Calculated properties

r2SCAN meta-GGA gives the (100) surface plane of intermetallic SrAuZn$_3$ (space group I4mm, #107) (slab thickness = 6.4 Å) a work function φ of 3.3 eV.
HSE06 hybrid DFT predicts that the (10-10) surface of Al (space group R-3m) (10.7 Å film) has a work function φ of 4.2 eV. Experimentally, Al (phase not stated) has a work function of 4.2 eV (average over surfaces).
r2SCAN+SOC predicts that the (10-10) surface of SrLa2Cu6 (space group P6/mmm) (19.1 Å film) has a work function φ of 3.3 eV.
GGA-PBEsol gives the (001) surface plane of hafnium zirconium titanium nitride (Hf$_3$Zr$_2$Ti$_2$N$_7$) (space group C2/m, #12) (slab thickness = 13.9 Å) a work function φ of 2.5 eV.
HSE06 hybrid DFT predicts that the (10$\bar{1}$1) surface plane of molybdenum nitride (Mo$_3$N$_2$) (space group R$\bar{3}$m, #166) (slab thickness = 7.3 Å) has a work function φ of 4.5 eV.
r2SCAN meta-GGA predicts that the (10$\bar{1}$0) surface plane of intermetallic RhCo$_2$NiAl$_4$ (space group R$\bar{3}$m, #166) (slab thickness = 3.5 Å) (remark: doubtful) has a work function φ of 4.2 eV.
r2SCAN meta-GGA predicts that the (110) surface plane of intermetallic YSc$_2$Cu (space group Cmcm, #63) (slab thickness = 8.5 Å) has a work function φ of 3.4 eV.
GGA-PBEsol predicts that the (10-10) surface of Sc6RuGa2 (space group P-62m) (6.6 Å film) has a work function φ of 3.5 eV.
r2SCAN+SOC predicts that the (110) surface plane of intermetallic ZrPtPdIn (space group F$\bar{4}$3m, #216) (slab thickness = 9.3 Å) has a work function φ of 4.1 eV.
SG4 gives the (100) surface plane of intermetallic TiMo$_8$ (space group C2/m, #12) (slab thickness = 12.0 Å) a work function φ of 3.9 eV.
r2SCAN meta-GGA gives the (11$\bar{2}$0) surface plane of ordered HfAs$_{0.5}$P$_{0.5}$ (space group R3m, #160) (slab thickness = 7.3 Å) a work function φ of 4.0 eV.
GGA-PBEsol gives the (110) surface of AmP (space group Fm-3m) (6.0 Å film) a work function φ of 3.3 eV.
r2SCAN+D3(BJ)-ATM gives the (100) surface plane of intermetallic Y$_3$Sc$_7$ (space group C2/m, #12) (slab thickness = 8.3 Å) a work function φ of 3.1 eV.
r2SCAN+SOC predicts that the (10$\bar{1}$0) surface plane of hafnium platinum germanide (HfPtGe) (space group P$\bar{6}$2m, #189) (slab thickness = 17.4 Å) has a work function φ of 3.6 eV.
r2SCAN meta-GGA gives the (001) surface of CaIn2Ir4Ge4 (space group I-42m) (13.1 Å film) a work function φ of 5.0 eV.
rVV10 predicts that a sheet of TaHfS2Se2 (space group C2/m) (4 ML) has a work function φ of 5.1 eV.
HSE06 hybrid DFT predicts that the (11$\bar{2}$0) surface plane of intermetallic SrAgIn$_2$ (space group R$\bar{3}$m, #166) (slab thickness = 7.0 Å) has a work function φ of 3.6 eV.
r2SCAN meta-GGA predicts that the (110) surface plane of intermetallic WRu$_2$Al (space group P4/mmm, #123) (slab thickness = 6.3 Å) has a work function φ of 4.8 eV.
GGA-PBEsol gives the (0001) surface plane of intermetallic Ta$_2$Mo$_3$ (space group R$\bar{3}$m, #166) (slab thickness = 9.3 Å) a work function φ of 3.9 eV.
GGA-PBEsol predicts that the (010) surface plane of intermetallic PtSn$_2$ (space group P2$_1$/c, #14) (slab thickness = 13.1 Å) has a work function φ of 4.3 eV.
r2SCAN+rVV10 gives the (100) surface plane of intermetallic BaNiGa$_3$ (space group I4mm, #107) (slab thickness = 6.6 Å) a work function φ of 3.3 eV.
r2SCAN meta-GGA gives the (10$\bar{1}$0) surface plane of intermetallic Ti$_2$Al (space group P$\bar{6}$2m, #189) (slab thickness = 17.3 Å) a work function φ of 3.4 eV.
GGA-PBEsol gives the (110) surface plane of intermetallic MoRu$_2$Ni$_2$ (space group I4mm, #107) (slab thickness = 5.5 Å) a work function φ of 4.8 eV.
r2SCAN meta-GGA gives a (0001) film of Ca3Mg4Y2 (about 10 Å thick (on the ordered crystal's own axes), with Sr for the outermost Ca) a work function φ of 2.2 eV.